First-principles data

[HSE06+BSE] tetragonal Ba2SeH2 [#139], at the lattice parameters of Sr2SeH2: BSE refractive index at 589 nm = 2.558
[PET-OMat-S (machine-learned potential)] ScGaAlN3 [I4mm], +1.6% uniaxial strain along [001]: atomic volume = 10.1 Å^3/atom
[GGA-PBEsol] tetragonal HfTiWPd [#99]: θ_D from elastic constants = 295.3 K
[LAK] orthorhombic La3As2Se [#71] (remark: doubtful: it includes the strain energy of another functional's geometry): formation energy = -1.94 eV atom⁻¹
[r²SCAN] trigonal Al3PBiSb [#156]: atomic volume = 27.1 Å^3/atom
[GGA-PBEsol] Sr2SeH2 [I4/mmm]: elastic tensor component C33 = 76.12 GPa, elastic tensor component C44 = 18.12 GPa, Poisson's ratio (Voigt–Reuss–Hill average) = 0.268, longitudinal wave velocity of the polycrystalline aggregate = 4.190 km s⁻¹, shear sound speed (polycrystalline) = 2.358 km s⁻¹, θ_D from elastic constants = 289.8 K
[r²SCAN] trigonal KAgSiF6 [#149] (remark: doubtful): hole eff. mass (directional harmonic avg.) = 8.585 m0
[PET-OMat-S (machine-learned potential)] rhombohedral Rb2AuI [#160]: formation energy = -0.92 eV atom⁻¹
[r2SCAN+rVV10] Cd2MnI5Cl [Cm]: unit cell dimension a = 7.132 Å, b lattice parameter = 12.49 Å, lattice constant c = 6.820 Å, mass density = 5.194 g/cc, average nearest-neighbor distance ⟨d_NN⟩ = 2.793 Å, β (conventional cell) = 90.56 °
[evGW0@r2SCAN] cubic HfAuIn [#216]: calculated lowest direct band-gap energy E_dir = 1.324 eV
[r²SCAN] cubic Ca2AgSb [#225] (remark: without LO-TO splitting): top zone-centre optical mode = 174 cm⁻¹
[GGA-PBEsol] tetragonal In2BP3 [#119], uniaxially strained by -3% along [001]: lowest zone-center optical phonon frequency (negative if imaginary) = 50.25 cm⁻¹, mean phonon thermal conductivity κ_ph at a temperature of 300 K = 10.13 W/(m·K), κ_L perpendicular to c at 300 K = 11.45 W/(m·K), mean phonon thermal conductivity κ_ph at 300 K, excluding phonon-isotope scattering = 10.17 W/(m·K)